Relaxed structures from a DFT study of SiHMe3 adsorbed on bare Al(111)

They can include metastable forms and reference structures, such as a clean host or a free molecule. Learned potentials proposed many of the starting structures, and made any amorphous part.

A slab (Al64C3H10Si), relaxed in r2SCAN+rVV10 with the first 32 atoms held:
78
Lattice="11.281 0 0 -5.6405 9.7697 0 0 0 28" pbc="T T F"
Al 0 1.628 5
Al 2.82 1.628 5
Al 5.641 1.628 5
Al 8.461 1.628 5
Al -1.41 4.071 5
Al 1.41 4.071 5
Al 4.23 4.071 5
Al 7.051 4.071 5
Al -2.82 6.513 5
Al 0 6.513 5
Al 2.82 6.513 5
Al 5.641 6.513 5
Al -4.23 8.956 5
Al -1.41 8.956 5
Al 1.41 8.956 5
Al 4.23 8.956 5
Al 1.41 0.814 7.303
Al 4.23 0.814 7.303
Al 7.051 0.814 7.303
Al 9.871 0.814 7.303
Al 0 3.257 7.303
Al 2.82 3.257 7.303
Al 5.641 3.257 7.303
Al 8.461 3.257 7.303
Al -1.41 5.699 7.303
Al 1.41 5.699 7.303
Al 4.23 5.699 7.303
Al 7.051 5.699 7.303
Al -2.82 8.141 7.303
Al 0 8.141 7.303
Al 2.82 8.141 7.303
Al 5.641 8.141 7.303
Al 2.802 0.012 9.628
Al 5.627 0.008 9.605
Al 8.45 0.002 9.602
Al 11.273 0.008 9.628
Al 1.401 2.448 9.634
Al 9.866 2.448 9.617
Al 4.211 2.452 9.626
Al 7.033 2.458 9.614
Al -0.008 4.885 9.615
Al 2.809 4.887 9.629
Al 5.626 4.894 9.628
Al 8.444 4.895 9.621
Al -1.433 7.336 9.613
Al 1.403 7.336 9.6
Al 4.226 7.33 9.626
Al 7.035 7.336 9.629
Al 5.619 1.645 11.931
Al 8.444 1.645 11.914
Al -1.427 4.081 11.935
Al -0.023 6.519 11.905
Al 2.809 6.518 11.942
Al -1.437 8.966 11.935
Al 1.392 8.964 11.947
Al 4.22 8.962 11.941
Al -0.015 1.638 11.963
Al 2.8 1.64 11.973
Al 1.394 4.079 11.962
Al 4.213 4.081 11.968
Al 7.031 4.084 11.958
Al -2.842 6.524 11.958
Al 5.625 6.522 11.969
Al -4.249 8.965 11.969
H 1.424 8.975 13.96
H -0.673 7.417 15.397
H 5.079 0.752 15.539
H 0.82 6.475 15.462
Si 1.307 8.902 15.474
H 6.632 1.579 15.679
H 3.561 7.917 15.722
C 0.321 7.366 15.85
H 3.634 9.679 15.799
C 6.072 0.694 15.991
C 3.056 8.805 16.109
H 0.193 7.238 16.928
H 5.951 0.737 17.077
H 3.077 8.757 17.201

A slab (Al64C3H10Si), relaxed in r2SCAN+rVV10 with the first 32 atoms held:
78
Lattice="11.281 0 0 -5.6405 9.7697 0 0 0 28" pbc="T T F"
Al 0 1.628 5
Al 2.82 1.628 5
Al 5.641 1.628 5
Al 8.461 1.628 5
Al -1.41 4.071 5
Al 1.41 4.071 5
Al 4.23 4.071 5
Al 7.051 4.071 5
Al -2.82 6.513 5
Al 0 6.513 5
Al 2.82 6.513 5
Al 5.641 6.513 5
Al -4.23 8.956 5
Al -1.41 8.956 5
Al 1.41 8.956 5
Al 4.23 8.956 5
Al 1.41 0.814 7.303
Al 4.23 0.814 7.303
Al 7.051 0.814 7.303
Al 9.871 0.814 7.303
Al 0 3.257 7.303
Al 2.82 3.257 7.303
Al 5.641 3.257 7.303
Al 8.461 3.257 7.303
Al -1.41 5.699 7.303
Al 1.41 5.699 7.303
Al 4.23 5.699 7.303
Al 7.051 5.699 7.303
Al -2.82 8.141 7.303
Al 0 8.141 7.303
Al 2.82 8.141 7.303
Al 5.641 8.141 7.303
Al 2.801 0.009 9.627
Al 5.622 0.016 9.614
Al 8.456 0.006 9.617
Al 11.272 0.005 9.634
Al 1.399 2.445 9.628
Al 9.863 2.444 9.616
Al 4.215 2.451 9.629
Al 7.033 2.453 9.621
Al -0.007 4.894 9.602
Al 2.815 4.887 9.625
Al 5.625 4.894 9.629
Al 8.438 4.894 9.615
Al -1.424 7.335 9.607
Al 1.398 7.329 9.602
Al 4.223 7.336 9.627
Al 7.033 7.339 9.629
Al 8.443 1.639 11.935
Al -1.433 4.078 11.909
Al 1.398 4.076 11.942
Al -2.847 6.524 11.938
Al -0.017 6.522 11.95
Al 2.809 6.52 11.937
Al -1.432 8.973 11.933
Al 1.393 8.973 11.913
Al -0.016 1.637 11.962
Al 2.803 1.639 11.968
Al 5.62 1.642 11.958
Al 4.215 4.08 11.969
Al 7.029 4.082 11.959
Al 5.621 6.523 11.969
Al -4.252 8.968 11.974
Al 4.215 8.966 11.962
H -0.008 6.547 13.955
H -0.453 4.056 15.522
H -1.969 4.96 15.527
Si -0.028 6.494 15.475
H 2.265 5.574 15.598
H -1.927 8.073 15.626
H 2.292 7.338 15.655
H -0.388 8.935 15.672
C -0.952 4.94 15.926
C 1.758 6.452 16.005
C -0.91 8.041 16.023
H -1.017 4.824 17.011
H 1.843 6.415 17.095
H -0.971 8.094 17.113

A slab (Al64C3H10Si), relaxed in r2SCAN+rVV10 with the first 32 atoms held:
78
Lattice="11.281 0 0 -5.6405 9.7697 0 0 0 28" pbc="T T F"
Al 0 1.628 5
Al 2.82 1.628 5
Al 5.641 1.628 5
Al 8.461 1.628 5
Al -1.41 4.071 5
Al 1.41 4.071 5
Al 4.23 4.071 5
Al 7.051 4.071 5
Al -2.82 6.513 5
Al 0 6.513 5
Al 2.82 6.513 5
Al 5.641 6.513 5
Al -4.23 8.956 5
Al -1.41 8.956 5
Al 1.41 8.956 5
Al 4.23 8.956 5
Al 1.41 0.814 7.303
Al 4.23 0.814 7.303
Al 7.051 0.814 7.303
Al 9.871 0.814 7.303
Al 0 3.257 7.303
Al 2.82 3.257 7.303
Al 5.641 3.257 7.303
Al 8.461 3.257 7.303
Al -1.41 5.699 7.303
Al 1.41 5.699 7.303
Al 4.23 5.699 7.303
Al 7.051 5.699 7.303
Al -2.82 8.141 7.303
Al 0 8.141 7.303
Al 2.82 8.141 7.303
Al 5.641 8.141 7.303
Al 2.801 0.009 9.627
Al 5.623 0.015 9.615
Al 8.456 0.006 9.617
Al 11.272 0.005 9.634
Al 1.399 2.445 9.628
Al 9.864 2.444 9.616
Al 4.216 2.451 9.628
Al 7.034 2.453 9.621
Al -0.007 4.894 9.601
Al 2.816 4.887 9.625
Al 5.626 4.894 9.629
Al 8.438 4.894 9.615
Al -1.423 7.335 9.607
Al 1.399 7.329 9.601
Al 4.223 7.336 9.627
Al 7.034 7.339 9.628
Al 8.444 1.639 11.935
Al -1.432 4.077 11.91
Al 1.4 4.076 11.942
Al -2.846 6.523 11.938
Al -0.016 6.522 11.949
Al 2.811 6.52 11.937
Al -1.432 8.973 11.934
Al 1.394 8.973 11.914
Al -0.015 1.637 11.962
Al 2.803 1.639 11.968
Al 5.621 1.642 11.958
Al 4.216 4.079 11.969
Al 7.029 4.082 11.959
Al 5.622 6.523 11.968
Al -4.25 8.967 11.974
Al 4.216 8.966 11.961
H -0.016 6.534 13.958
H -0.214 4.025 15.532
Si -0.011 6.491 15.477
H -1.805 4.788 15.569
H 2.357 5.782 15.583
H 2.225 7.542 15.62
H -2.043 7.893 15.637
H -0.586 8.889 15.675
C -0.782 4.861 15.947
C 1.777 6.615 15.986
C -1.025 7.953 16.029
H -0.815 4.741 17.033
H 1.877 6.599 17.075
H -1.085 8 17.119

A slab (Al64C3H10Si), relaxed in rev-vdW-DF2 with the first 32 atoms held:
78
Lattice="11.4311 0 0 -5.7155 9.8996 0 0 0 28.3724" pbc="T T F"
Al 0 1.65 5.066
Al 2.857 1.65 5.066
Al 5.716 1.65 5.066
Al 8.573 1.65 5.066
Al -1.429 4.125 5.066
Al 1.429 4.125 5.066
Al 4.286 4.125 5.066
Al 7.145 4.125 5.066
Al -2.857 6.6 5.066
Al 0 6.6 5.066
Al 2.857 6.6 5.066
Al 5.716 6.6 5.066
Al -4.286 9.075 5.066
Al -1.429 9.075 5.066
Al 1.429 9.075 5.066
Al 4.286 9.075 5.066
Al 1.429 0.825 7.4
Al 4.286 0.825 7.4
Al 7.145 0.825 7.4
Al 10.002 0.825 7.4
Al 0 3.3 7.4
Al 2.858 3.3 7.4
Al 5.716 3.3 7.4
Al 8.573 3.3 7.4
Al -1.429 5.775 7.4
Al 1.429 5.775 7.4
Al 4.286 5.775 7.4
Al 7.145 5.775 7.4
Al -2.857 8.249 7.4
Al 0 8.249 7.4
Al 2.858 8.249 7.4
Al 5.716 8.249 7.4
Al 5.719 0.005 9.747
Al -1.415 2.462 9.748
Al 0.014 4.944 9.721
Al 8.57 4.945 9.745
Al -1.424 7.422 9.729
Al 1.44 7.416 9.722
Al 1.441 2.462 9.761
Al 4.294 2.47 9.761
Al 7.148 2.472 9.753
Al 2.879 4.936 9.753
Al 5.723 4.945 9.762
Al -4.283 7.425 9.763
Al 4.304 7.422 9.758
Al -5.703 9.892 9.769
Al -2.856 9.896 9.762
Al 2.875 9.894 9.751
Al 0.022 1.637 12.139
Al 2.881 1.638 12.146
Al 5.735 1.641 12.133
Al 8.593 1.639 12.114
Al -1.414 4.11 12.074
Al 1.457 4.108 12.106
Al 4.31 4.111 12.145
Al 7.162 4.113 12.133
Al -2.843 6.588 12.108
Al 0.022 6.585 12.091
Al 2.885 6.583 12.098
Al 5.736 6.586 12.145
Al -1.411 9.068 12.106
Al 1.449 9.069 12.085
Al 4.309 9.062 12.138
Al -4.268 9.064 12.154
H 0.028 6.602 14.163
H -0.483 4.03 15.622
H 2.338 5.347 15.633
Si 0.104 6.449 15.68
H 2.503 7.114 15.742
H -1.944 5.034 15.772
C -0.901 4.926 16.107
C 1.92 6.252 16.1
H -1.673 8.151 16.058
H -0.061 8.903 16.064
C -0.632 8.02 16.39
H -0.909 4.75 17.194
H 2.067 6.173 17.189
H -0.626 7.998 17.491

A slab (Al64C3H10Si), relaxed in vdW-DF2 with the first 32 atoms held:
78
Lattice="11.5698 0 0 -5.7849 10.0198 0 0 0 28.7168" pbc="T T F"
Al 0 1.67 5.128
Al 2.892 1.67 5.128
Al 5.785 1.67 5.128
Al 8.678 1.67 5.128
Al -1.446 4.175 5.128
Al 1.446 4.175 5.128
Al 4.338 4.175 5.128
Al 7.231 4.175 5.128
Al -2.892 6.68 5.128
Al 0 6.68 5.128
Al 2.892 6.68 5.128
Al 5.785 6.68 5.128
Al -4.338 9.185 5.128
Al -1.446 9.185 5.128
Al 1.446 9.185 5.128
Al 4.338 9.185 5.128
Al 1.446 0.835 7.49
Al 4.338 0.835 7.49
Al 7.231 0.835 7.49
Al 10.124 0.835 7.49
Al 0 3.34 7.49
Al 2.892 3.34 7.49
Al 5.785 3.34 7.49
Al 8.678 3.34 7.49
Al -1.446 5.845 7.49
Al 1.446 5.845 7.49
Al 4.338 5.845 7.49
Al 7.231 5.845 7.49
Al -2.892 8.349 7.49
Al 0 8.349 7.49
Al 2.892 8.349 7.49
Al 5.785 8.349 7.49
Al 0.03 4.988 9.841
Al -1.429 7.506 9.838
Al 1.481 7.502 9.845
Al -1.419 2.483 9.868
Al 1.474 2.486 9.885
Al 4.361 2.494 9.881
Al 7.251 2.493 9.871
Al -2.879 4.993 9.856
Al 2.926 4.99 9.879
Al 5.805 4.997 9.882
Al -4.325 7.506 9.877
Al 4.368 7.501 9.884
Al -5.76 10.006 9.889
Al -2.876 10.013 9.875
Al 0.023 10.016 9.861
Al 2.922 10.006 9.873
Al -1.407 4.151 12.235
Al -2.854 6.657 12.238
Al 0.041 6.656 12.202
Al -1.405 9.164 12.243
Al 0.041 1.647 12.306
Al 2.936 1.647 12.31
Al 5.825 1.648 12.286
Al 8.715 1.649 12.273
Al 1.49 4.15 12.285
Al 4.381 4.15 12.311
Al 7.27 4.152 12.281
Al 2.934 6.653 12.284
Al 5.826 6.655 12.31
Al -4.297 9.161 12.309
Al 1.484 9.163 12.256
Al 4.378 9.161 12.303
H 0.218 6.596 15.058
H -2.501 5.278 15.535
H -2.206 8.38 15.563
H -1.256 4.244 16.244
Si -0.56 6.652 16.333
H -0.8 9.149 16.308
C -1.776 5.201 16.352
C -1.489 8.302 16.386
H -2.338 5.172 17.291
H -2.045 8.41 17.323
H 1.224 5.583 17.725
H 1.388 7.341 17.747
C 0.665 6.521 17.77
H 0.149 6.557 18.733
